DFT results

A Ca-on-Ni substitution in Ni2Al3 (P-3m1) was studied in optB86b-vdW on r²SCAN geometries (remark: not checked against measurements), where its solution energy of Ca relative to bulk Ca and bulk Ni equals 4.42 eV.

Within HSE06 ΔSCF on r²SCAN+rVV10 geometries, an O atom (bonded to O, and to As of the surface) of intact adsorbed O2 on pristine GaAs(110) (coverage 0.74 per nm²) (remark: its lab check passed, but had no case like this; a bond of the surface opens; less sure, as electrons probably drifted into a level that the hole pulls down) is found to have an O 1s core-level binding energy (CLBE, from the surface's pre-adsorption vacuum level, aligned to one measured peak) of 536.80 eV.

A Sn-vacancy complex in cubic diamond (C) (net spin 1 μB at charge +1 and 2 μB at charge 0) was studied in HSE06 (remark: such energies were too low in their lab check), where its vertical optical emission energy, conduction band to defect, charge +1 before capture equals 4.59 eV, its vertical photoionization energy for electron emission from charge state 0 equals 4.69 eV, its vertical transition energy for radiative hole capture, initial charge state 0 equals 0.61 eV and its vertical photoionisation energy for hole release from charge state +1 equals 0.70 eV.

a near-interface O dangling bond backed by a single Si, SiO2 on Si0.75Ge0.25(110) strained to Si (5.7 Å into the amorphous SiO2 from interface 1, total charge 0, reaction: O-H + H′2 → O-H′ + HH′) was studied in RPBE + transition-state theory with a kT/h prefactor (remark: one path at one site in one model; the same calculation in HSE06 missed its lab check), where its log10 of the forward rate constant (s⁻¹) from the ZPE-corrected barrier at 125 °C equals -20.2, its log10 of the forward rate constant (s⁻¹) from the ZPE-corrected barrier at 400 °C equals -6.4, its common logarithm of the zero-point-corrected back-reaction rate in s⁻¹ at 125 °C equals -20.2 and its common logarithm of the zero-point-corrected back-reaction rate in s⁻¹ at 400 °C equals -6.4.

A Cl atom (bonded to Si and Co of the surface) of reacted PCl3 (split into P (on Co and Si), 2 × Cl (on Si) and Cl (on Co and Si)) on clean CoSi2(111) surface with Si–Co–Si trilayer termination (coverage 0.91 per nm²) was studied in RPBE ΔSCF on r²SCAN+rVV10 geometries (remark: not checked against measurements; other products may be lower), where its BE(Cl 2p3/2) + Φ(adsorbate-free surface) − BE(Cl 2p3/2, Cl bonded to P in PCl3 gas) equals -2.09 eV.

Within B2GP-PLYP-D3(BJ)//ωB97X-D3(BJ), the electron-induced dipolar dissociation of gaseous Mn(CF3)(CO)5 into Mn(CO)5⁺ and CF3⁻ (remark: not checked against measurements) is found to have an E_th (thermochemical, 0 K) of 8.77 eV.

out-diffusion of fluorine at the (10-11) face of ruthenium (1.5 F atoms/nm², from its most stable site 2.15 to 4.3 Å deep to that up to 2.15 Å deep) was studied in rev-vdW-DF2 (remark: not checked against measurements; metastable, as a structure with a displaced host atom lies lower; the saddle leads to a state with a displaced host atom), where its overall activation energy (no ZPE) equals 0.63 eV, its zero-point energy correction to the barrier equals -0.04 eV and its preexponential factor A at 300 °C equals 1e+13 s⁻¹.

A Rh-on-Zr substitution in ordered Hf0.5Zr0.5O2 (P21) (an ordered alloy) was studied in r²SCAN with HSE06 band edges (remark: such peaks were too low in GaN), where its PL peak position for radiative hole capture by the -2 charge state equals 2.30 eV.

Within r²SCAN, a free-standing 0.83 nm thick (101) film of Al3Zr (I4/mmm) (D023 structure, 17 atomic layers, both faces Al-terminated and cut 0.49 Å above the next Al layer) (remark: not checked against measurements) is found to have an E − E_bulk per atom (0 K, μ of excess atoms set to that of metallic Al) of 0.497 eV/atom and a nominal-area surface energy γ (0 K, excess atoms at the chemical potential of bulk Al metal) of 1.92 J/m2.

Within rev-vdW-DF2 on r²SCAN+rVV10 geometries, the reaction W-O + HBr → W-Br + H-O of one molecule with one W-O bond in amorphous WO3 network (at one 1.91 Å bond picked as typical, with the attacked W bonded to 5 O, and the leaving O to 2 W at an angle of 108° to the bond) (remark: barely checked against measurements; a learned potential made the glass; its cells are open ones, with large voids; probably about 0.2 eV too low, to judge by coupled cluster on molecules; the search is unsure in glasses with a metal; the attacked bond doesn't fully break) is found to have a transition-state energy relative to the gas-phase molecule and pristine glass of 0.25 eV and a barrier to reaction from the molecule's energetically most favourable state beside the bond of 0.80 eV.

Ca on Y's site next to N on O's site in cubic Y2O3 (Ia-3) (charge -1, spin 1/2, on the Y site with 6 O at a mean 2.28 Å, about C1 symmetry, nucleus: Y with 1 N at 2.27 Å and 5 O at 2.27 to 2.33 Å, 2.27 Å from the atom with the most spin) was studied in r²SCAN on HSE06 geometries (remark: the isotropic part lacks core polarization), where its isotropic hyperfine constant a of yttrium-89 equals 9.79 MHz and its ⁸⁹Y dipolar hyperfine coupling constant T (A∥ = A_iso + 2T) equals -0.30 MHz.

Within r²SCAN, BAs (F-43m) with Be on 1.56% of the B sites (5.7×10²⁰ cm⁻³) (periodic array of neutral dopants, at the undoped r2SCAN lattice, no spin-orbit coupling) (remark: not checked against measurements) is found to have a Fermi level depth below the valence band maximum (undoped host, rigid-band approximation, same hole concentration) of 0.252 eV and a N(E_F) of the undoped host with rigid bands at the same hole concentration of 3.5e+21 per eV per cm³.

Within r²SCAN on r²SCAN+rVV10 geometries, a t-HfO2 (112) slab in vacuum (P42/nmc, 8 cation layers) (indexed on a 3.6 × 3.6 × 5.2 Å cell, with 1 × (3 O replaced by 2 N) on each face per 36 Å² cell) (remark: not checked against measurements; it may have no barrier to the lower form; only metastable) is found to have a γ_surf (mean of both faces, relative to the crystal and free NH3 and H2O at 0 K) of 3.69 J/m2 and an abs(E_vac(top face) − E_vac(bottom face)) of 0.01 eV.

Within r²SCAN+rVV10, an isolated H adatom on a 1T-PtS2 monolayer is found to have a nearest-neighbor S distance at the saddle point of the minimum-barrier hop of 1.71 angstrom, a height above the topmost atom of the clean surface at the saddle point of the lowest-barrier hop of 0.70 angstrom, a q_Bader at the saddle point of the easiest hop of 0.13 e and a size of the adatom's Hirshfeld spin moment at the activated state of the easiest hop of 0.07 μB.

Within HSE06, wurtzite-type GaN with zinc substituted on 25% and tin on 25% of the cation sites (stress-free, one quasi-random Ga24Zn12Sn12N48 cell) (remark: this method missed its lab check) is found to have a calculated energy gap (counting any defect levels) of 1.25 eV.

the transition state of the gas-phase silylation SiF4 + Si2Cl6 → SiCl3SiF3 + SiCl3F (singlet path) was studied in ωB97X-D3(BJ), where its distance between the Si and F atoms of the bond being broken equals 1.73 angstrom, its Mayer bond order (MBO) of the Si–F bond being broken equals 0.68, its breaking Si–Si bond length equals 2.85 angstrom, its Mayer bond order of the breaking Si-Si bond equals 0.45, its forming Si–Si bond length equals 2.78 angstrom and its Mayer bond-order index for the developing Si-Si bond equals 0.45.

Within r²SCAN, the Ga vacancy neighboring a S-on-N substitution in GaN (charge -1, C1 but nearly Cs symmetry, local vibrational mode: the highest of 4, in a phonon gap) is found to have a fractional contribution of the defect's sulfur atom to the kinetic energy of the mode of 0.42, a fraction of the mode's kinetic energy on a nearby N atom (larger contribution of 2 such atoms) of 0.15, a normalised kinetic energy distribution (KED) weight of the N atom contributing less to the mode out of 2 nearby of 0.11, a kinetic energy distribution (KED) fraction for one gallium atom 2.24 Å from the defect's sulfur of 0.05, a kinetic energy distribution (KED) fraction for one gallium atom 2.26 Å from the defect's sulfur of 0.05 and an angle between the c axis and the displacement of the defect S atom of 33 degrees.

A Ga atom (neighbours O at 1.80, 1.87, 1.89 and 1.89 Å; nearest metal Zn at 2.96 Å; 3.85 Å from the defect) at interstitial H (charge +1; as a hydroxyl; nearest metals Zn at 2.4 Å, Zn at 2.5 Å, Ga at 2.6 Å, Zn at 2.7 Å and Ga at 3.4 Å) in amorphous gallium-zinc oxide (1:2 Ga:Zn) was studied in r²SCAN (remark: not checked against measurements; a learned potential made the glass; includes a lasting rearrangement of the glass; without the cell's charged background, about 0.2 eV higher per unit of positive charge; with the core hole its sign may differ), where its Ga 1s binding energy shift in the initial-state approximation, relative to the Ga mean in the pristine film equals -0.01 eV and its initial-state gallium 1s core-electron binding energy minus that of the same atom without the defect equals -0.35 eV.

One Ar atom in amorphous Hf2Si2O5N2 network (at one cell's lowest site, centred 2.61 Å from the nearest atom of the undisturbed glass, closest contact Ar to O 2.81 Å, at rest) was studied in r²SCAN+rVV10 (remark: a learned potential made the glass), where its guest harm. vib. freq. (highest, glass fixed) equals 170 cm^-1, its 2nd highest harmonic vibrational wavenumber of the guest in the rigid glass equals 130 cm^-1 and its 3rd highest harmonic vibrational wavenumber of the guest in the rigid glass equals 100 cm^-1.

The reaction Si-O + HBr → Si-Br + H-O of one molecule with one Si-O bond in amorphous La2Si2O7 network (at one 1.61 Å bond picked for a low transition state, with the attacked Si bonded to 4 O, and the leaving O to 1 Si and 2 La at angles of 97° and 113° to the bond) was studied in rev-vdW-DF2 on r²SCAN+rVV10 geometries (remark: the same calculation in r2SCAN+rVV10 missed its lab check on reaction energies; a learned potential made the glass; other bonds change too; the search is unsure in glasses with a metal; the molecule splits at another bond first; the attacked bond doesn't fully break), where its Δ_rE relative to the infinitely separated molecule and glass, negative if exoergic equals 0.40 eV.

Within HSE06, a Ga-on-Zr substitution neighboring a Cl-on-O substitution in baddeleyite (ZrO2) (charge -1, spin 1/2, on the O site with 3 Zr at a mean 2.09 Å, about C1 symmetry, nucleus: Zr with 6 O at 2.12 to 2.29 Å and 1 Cl at 2.51 Å, with the most spin) (remark: not checked against measurements; this charge is never the stable one) is found to have a quadrupole interaction constant eQV_zz/h for zirconium-91 of -20.9 MHz and an EFG asymmetry parameter η of 0.20.

Within RPBE ΔSCF on r²SCAN+rVV10 geometries, a surface Ta atom (bonded to 10 Ta, and to Si of the adsorbate; level with the adsorbate-free surface's top heavy atom) beside reacted SiHMe3 (split into C3H9Si (on Ta) and H (on Ta)) on uncovered (110) face of tantalum (coverage 0.81 per nm²) (remark: its lab check passed, but had no case like this; other products may be lower) is found to have a binding energy of the Ta 4f7/2 photoemission line (zero at the Fermi level, calibrated using one measured line) of 21.88 eV and a tantalum 4f7/2 core-electron binding energy shift (ΔCEBE) from the same level in the substrate of 0.32 eV.

Within r²SCAN, NbN (Fm-3m) (under a constant hydrostatic tension of 2 GPa, in tension along [111], other stresses relaxed, stress and strain counted from the hydrostatic state) (remark: in r2SCAN the structure is unstable, or nearly so, even before it's strained) is found to have a true tensile stress at 1% strain of 1.79 GPa, a true tensile stress at 2.5% strain of 4.69 GPa, a true tensile stress at 5% strain of 9.99 GPa, a true tensile stress at 7.5% strain of 14.4 GPa, a true tensile stress at 10% strain of 18.0 GPa and a true tensile stress at 12.5% strain of 20.0 GPa.

Within r²SCAN+rVV10, a zero-bias MIM junction of FE ZrO2(001) (Pca2_1) with Mo(110) on both sides (8 cation planes thick, bcc Mo strained to fit the film, abrupt single-domain model, polarization counted from cubic fluorite, with 1/2 O added for each outermost cation at its top interface, at the bottom electrode) (remark: this method missed its lab check; includes any change in the interface's bonding) is found to have an n-type SBH difference between polarization states (away from minus toward the electrode) of -0.05 eV and an effective screening length λ_eff of -0.004 angstrom.

Within r²SCAN molecular dynamics, one impact of a neutral 25 eV F atom on Si(100)-(2×1) with Br-saturated dimers (1 Br on each dimer Si) (incident along the normal, on a line that passes 0.93 Å from Br 2.1 Å above the top and 0.70 Å from Si at the top, slab at 0 K) (remark: one trajectory, not a mean) is found to have a final kinetic energy of the remaining atoms after 582 fs of 6.53 eV, a final ΔE_pot (t = 582 fs) of 9.12 eV and an energy dissipated by the damping representing the surrounding solid by the end of the 582 fs run of 9.26 eV.

Within LAK on r²SCAN geometries, an O atom (bonded to 3 In at 2.05 to 2.10 Å) in non-crystalline In–Ga–Zn oxide with [In]:[Ga]:[Zn] = 2:1:3 (defect-free, quenched sample 7) (remark: such values missed their lab check; a learned potential made the glass) is found to have a C_Q (e²qQ/h) of ¹⁷O of 5.13 MHz.

Within PBEsol, Si_1 on W(100) (remark: the same calculation in r2SCAN+rVV10 missed its lab check on barriers) is found to have a surface migration energy by the hopping mechanism, easiest direction of 2.082 eV, a hopping diffusion barrier along the second easiest direction of 2.198 eV and a surface exchange barrier of 2.195 eV.

Within LAK on r²SCAN geometries, a Ga atom (bonded to 4 O at 1.82 to 1.90 Å) in amorphous form of Ga2O3 (defect-free, quenched sample 5) (remark: such values missed their lab check; a learned potential made the glass) is found to have a ⁷¹Ga QCC (C_Q) of 10.9 MHz.

A Mo atom (bonded to 1 O at 2.47 Å, 1 Cl at 2.48 Å and 9 Mo at 2.53 to 3.23 Å; bonded to the added Cl; in the electrode's outer plane) at interstitial Cl (2.2 Å into the amorphous Al2O3 from the electrode's outer plane) in a stack of a-Al2O3 between two Mo(110) contacts (6.2 extra O/nm²) was studied in r²SCAN (remark: one small model of the interface; the stack has a lower, rebuilt form; includes a wider rearrangement of the stack), where its topological (Bader) charge of Mo in the ground state equals 0.28 e.

Within r²SCAN, an O atom (bonded to 1 In and 3 Zn; 2.74 Å from the defect) at an O vacancy holding one H (charge +1; as H on metal; the missing O was bonded to 2 In and 2 Zn; nearest metals Zn at 1.9 Å, In at 2.1 Å, In at 2.2 Å, Zn at 2.7 Å and Zn at 3.4 Å) in amorphous In-Zn oxide (In:Zn = 1:2) (remark: such values missed their lab check; a learned potential made the glass; includes a lasting rearrangement of the glass; the sign means little, as η is near 1) is found to have a C_Q (e²qQ/h) of ¹⁷O of -1.85 MHz and an EFG asymmetry parameter η of 1.

A Cl atom (bonded to Mo, and to Rh of the surface; one of 2 alike) of intact adsorbed MoOCl4 on bare Rh(111) (coverage 1.01 per nm²) was studied in r²SCAN ΔSCF on r²SCAN+rVV10 geometries (remark: not checked against measurements; at best metastable, as a reacted form is lower), where its BE(Cl 2p3/2) + Φ(adsorbate-free surface) − BE(Cl 2p3/2, Cl bonded to Mo in MoOCl4 gas) equals -2.43 eV, its Cl 2p3/2 BE shift, initial-state part (adsorbate-free surface WF added, reference: Cl bonded to Mo in gas-phase MoOCl4) equals -0.04 eV and its Cl 2p3/2 BE shift due to final-state effects, referenced to Cl bound to Mo in MoOCl4 vapor (WF of the adsorbate-free surface added to the BE) equals -2.39 eV.

Within r²SCAN, vacancy-mediated Sb diffusion in TiC (Fm-3m) (on Ti's site, paired with a vacancy of Ti) (remark: this method missed its lab check; a lower path may be missing) is found to have a diffusion activation energy at constant vacancy concentration of 3.66 eV.